r2SCAN run on tetragonal Ti₄Nb₂WSb (space group I4/mmm) finished: magnetic moment = 0.0 μB per atom
r2SCAN+rVV10 run on hexagonal ReN₂H (space group P6₃mc) finished: magnetic moment = 0.0 μB per atom
r2SCAN+U run on orthorhombic La₂NiO₃F₂ (space group Cccm) finished: magnetic moment = 0.0 μB per atom
r2SCAN run on hexagonal Co₃GaSn₂ (space group P6/mmm) finished: magnetic moment = 0.0 μB per atom
r2SCAN run on monoclinic MgCrN₂ (space group C2/c) finished: magnetic moment = 0.5 μB per atom
r2SCAN run on monoclinic ordered Ba₀.₂₅Sr₀.₇₅Ag (space group Pm) finished: magnetic moment = 0.0 μB per atom
r2SCAN+rVV10 run on rhombohedral BeNiF₆ (space group R3̄) finished: magnetic moment = 0.0 μB per atom
r2SCAN run on tetragonal RhTc₂O₆ (space group P4₂/mnm) finished: magnetic moment = 0.0 μB per atom
r2SCAN run on orthorhombic Zr₁₀Rh₉Bi₁₀ (space group C222) finished: magnetic moment = 0.0 μB per atom
HSEsol run on double perovskite tricalcium tungstate finished: magnetic moment = 0.0 μB per atom
r2SCAN+U run on orthorhombic La₂Mo₂O₉ (lanthanum dimolybdate) (space group Cmc2₁) finished: magnetic moment = 0.0 μB per atom
HSE06+D3 run on orthorhombic KMg₂BiSe (space group Pnma) finished: magnetic moment = 0.0 μB per atom
r2SCAN+rVV10 run on orthorhombic ThAsI (space group Pnma) finished: magnetic moment = 0.0 μB per atom
r2SCAN run on orthorhombic Re₂O₇ (perrhenic anhydride) (space group P2₁2₁2₁) finished: magnetic moment = 0.0 μB per atom
r2SCAN+rVV10 run on triclinic W₇S₂₂ (space group P1) finished: magnetic moment = 0.0 μB per atom
r2SCAN run on hcp Re (space group P63/mmc) finished: magnetic moment = 0.0 μB per atom
r2SCAN+D4 run on trigonal LiB₂₄N₂₄ (space group P3̄1m) (remark: the magnetic order is undecided) finished: magnetic moment = 0.0 μB per atom
r2SCAN+U run on orthorhombic CaMnHfO₄ (space group Pmc2₁) finished: magnetic moment = 0.0 μB per atom
HSE06+D3 run on rhombohedral CdClF (space group R3̄m) finished: magnetic moment = 0.0 μB per atom
r2SCAN run on cubic Ru₂ZnTe (space group Fm3̄m) finished: magnetic moment = 0.0 μB per atom
r2SCAN run on YCoAl (space group Pnma) finished: magnetic moment = 0.0 μB per atom
r2SCAN run on Na4GeNb2TeO12 (space group C2) finished: magnetic moment = 0.0 μB per atom
r2SCAN run on cubic Y₂Ir₆B (space group Fm3̄m) finished: magnetic moment = 0.0 μB per atom
HSE06 run on tetragonal LiCuZnTe₂ (space group P4̄m2) finished: magnetic moment = 0.0 μB per atom